First-principles data

| Crystal | Symmetry | System | Method | Static dielectric constant | experiment |
|---|---|---|---|---|---|
| LiTaO3 | Cmcm, orthorhombic | - | DFT-PBEsol | 8.4 | LiTaO3 (LiNbO3 type, R3c): static permittivity 47 (single crystal, at 1 kHz) |
| Na3VO4 | I-42m | +2.4% biaxial strain in the (001) plane | DFT-r2SCAN | 5.4 | - |